Computed values

| Crystal | Space group | Functional | Result |
|---|---|---|---|
| ZnAuCsTe2 | Cmme | MACE-MPA-0 (machine-learned potential) | formation energy -0.64 eV/atom |
| ordered Sr0.5Ca0.5RuSi | P4mm | PET-OMAD-S (machine-learned potential) | volume 20.8 Å³/atom |